monoclinic ordered Ta0.75Nb0.25P [Cm, monoclinic]; PET-OMAD-S (machine-learned potential); E_f: -0.76 eV atom⁻¹
AgInSeTe [R3m], (11-20) surface, 6.7 Å film; DFT-HSE06; E_vac − E_VBM: 5.65 eV